Calculations on β-Ga2O3 (C2/m) with Re on 4.17% of the Ga sites (1.6×10²¹ cm⁻³) (periodic array of neutral dopants, site beside 6 O, at the undoped r2SCAN lattice, site symmetry m, no spin-orbit coupling) with LAK on r2SCAN geometries (remark: not checked against measurements; dopant states pin the Fermi level, so the carrier count is an estimate) yield a band velocity relative to the undoped band's (corrected for the array's band folding, conduction band, at the level that 0.5 electrons per dopant would reach) of 0.96, a spectral weight kept by the unfolded band (conduction band, at the level that 0.5 electrons per dopant would reach) of 95 %, a share of the band on Re (conduction band, at the level that 0.5 electrons per dopant would reach) of 3.0 % and a share of the band on the replaced atom before doping (conduction band, at the level that 0.5 electrons per dopant would reach) of 2.2 %.

Calculations on an O vacancy with 2 N in place of 2 O beside it near the interface of amorphous Al2O3 on amorphous SiO2 (0.6 Å deep in a-Al2O3, measured from interface 1) with hybrid DFT (HSE06) (remark: one site in one model; this method missed its lab check) yield an isotropic Si-29 hyperfine coupling of the atom with the most spin (charge state -1) of -831.6 MHz.

With optB88-vdW//rev-vdW-DF2, we obtain for AlH(Me-amd)* decomposition to AlH* and Me-amd* on Co(0001) (Me-amd: N,N'-dimethylacetamidinate) (remark: this method puts whole depositions too far uphill) a reaction energy (each species adsorbed separately) of 0.83 eV.

Calculations on tetragonal P42/nmc HfO2 with Mg and Nb substituting 6.25% and 12.5% of the cations, respectively (cell and ions relaxed to zero stress, single Hf26Nb4Mg2O64 SQS cell) with r2SCAN+rVV10 (remark: this method missed its lab check; the tetragonal cell is distorted, and is tetragonal only on average; the cell is held, and may deform if free) yield a mean static permittivity (at fixed strain) of 44.7, a lowest principal static permittivity (at fixed strain) of 18.4, a middle principal static permittivity (at fixed strain) of 56.3 and a highest principal static permittivity (at fixed strain) of 59.5.

With transition-state theory with Eckart tunneling on PW6B95-D3(BJ)//ωB97X-D3(BJ), we obtain for the gas-phase oxidative addition WCp2 + SiH4 → WH(SiH3)Cp2 (remark: the same calculation in ωB97M-V missed its lab check on rates; spin-contaminated; needs a change of spin, so may be far slower; another path, which needs no crossing of spins, may set the rate; may be far slower at low pressure; strong spin-orbit coupling is left out) a log10 of the rate constant in cm³ molecule⁻¹ s⁻¹ (100 °C, singlet path, high-pressure limit) of -15.8, a log10 of the rate constant in cm³ molecule⁻¹ s⁻¹ (200 °C, singlet path, high-pressure limit) of -15.1, a log10 of the rate constant in cm³ molecule⁻¹ s⁻¹ (300 °C, singlet path, high-pressure limit) of -14.6 and a log10 of the rate constant in cm³ molecule⁻¹ s⁻¹ (400 °C, singlet path, high-pressure limit) of -14.2.

Calculations on interstitial O at the coincidence interface of NiAl(110) with N-terminated wurtzite AlN(000-1) (most stable interstitial site that displaces no host atom, one solute atom per 0.93 nm², matched at 8:11 surface cells, rotated by 12.4°, AlN strained by 3.7% and -2.7%) with DFT (r2SCAN) (remark: not checked against measurements; an idealized interface, with no sites tried inside the AlN) yield a segregation energy from an interstitial site in bulk NiAl (negative if bound) of -2.86 eV.

With hybrid DFT (HSE06), we obtain for Ge substituting for Zr (Ge_Zr) in zircon (ZrSiO4) a distance from the Ge atom to its nearest neighbour, O (charge +2) of 1.85 Å, a displacement of the Ge atom from the lattice site (charge +2) of 0.50 Å, a distance from the Ge atom to its nearest neighbour, O (charge 0) of 1.92 Å, a displacement of the Ge atom from the lattice site (charge 0) of 0.32 Å, a distance from the Ge atom to its nearest neighbour, O (charge -2) of 2.24 Å and a displacement of the Ge atom from the lattice site (charge -2) of 0.01 Å.

Calculations on (CH3)3CNH2* → CH3C(CH2)(CH3)NH2* + H* on ethylbenzene-precovered Mo(110) (1.7 molecules/nm²) (1.75 nm² cell, PhEt: ethylbenzene) with harmonic transition-state theory on rev-vdW-DF2 (remark: this method missed its lab check on clean surfaces' barriers; the layer rearranges into a higher form than its reference, and a lower one may exist; the search may have missed a lower arrangement of the layer; may be too fast, as any rise to the separated fragments isn't counted) yield a log10 of the forward rate constant in s⁻¹ (200 °C) of 4.5, a log10 of the forward rate constant in s⁻¹ (300 °C) of 5.8 and a log10 of the forward rate constant in s⁻¹ (400 °C) of 6.7.

Calculations on cubic zinc-blende ZnO with 16.7% of the cations substituted by Li and 16.7% by Al (cell and ions relaxed to zero stress, single Zn32Li8Al8O48 SQS cell) with r2SCAN+rVV10 yield a mean Bader charge of Zn of 1.27 e, a mean Bader charge of Al of 2.56 e, a mean Bader charge of Li of 0.89 e and a mean Bader charge of O of -1.42 e.

With HSE06 ΔSCF on r2SCAN+rVV10 geometries, we obtain for a Mo atom (bonded to 6 F, and to O of the surface) of intact adsorbed MoF6 on fluorinated wurtzite ZnO(10-10), with 11.9 F per nm² (coverage 0.75 per nm²) (remark: its lab check passed, but had no case like this; the surface is metastable, as it has a lower form; partly dissociated, with a bond stretched by over 18%; its calibration, in a metal, may not carry over; at best metastable, as a reacted form is lower; a bond of the surface opens; less sure, as electrons probably drifted into a level that the hole pulls down; functionals disagree widely; less sure for a transition metal in a compound) a core-level Mo 3d5/2 binding energy (from the vacuum level of the adsorbate-free surface, calibrated to one measured line) of 242.30 eV.

Calculations on C substituting for P neighboring C substituting for P (C_P–C_P) in ZB InP (charge +1, spin 1/2, about Cs symmetry, nucleus: P with 4 In at 2.54 to 2.60 Å, 2.56 Å from the atom with the most spin, mean of 2 alike) with PBEsol on HSE06 geometries (remark: this charge is never the stable one) yield a net spin on the atom (in its Voronoi cell) of 0.045 electrons.

Calculations on substitutional Au neighboring a Li interstitial defect (Au_Si–Li_i) in diamond cubic Si (net spin moment: 2 μB for charge 0, 1 μB for charge -1) with DD-r2SCAN (remark: the spin is unsure; the carrier changes its orbital on the way; from an extrapolated curve; such barriers missed their lab check, and real ones can be far lower) yield a classical capture barrier from the configuration-coordinate curves (hole capture at charge -1) of 1.02 eV.